Computed values

Compound & System & Functional & Remark & Zn 2p3/2 final-state shift vs. the substrate line [eV] \\
\hline
hydroxylated wurtzite ZnO(0001) (5.6 bridging OH/nm²) & surface Zn atom (bonded to 4 O; 1.3 Å below the adsorbate-free surface's top heavy atom; one of 2 alike) beside intact adsorbed SiH2Cl2, surface concentration Γ = 0.92 nm⁻² & r2SCAN ΔSCF on r2SCAN+rVV10 geometries & its lab check passed, but had no case like this; the slab has an unscreened polarization field; at best metastable, as a reacted form is lower; a bond of the surface opens & 0.21 \\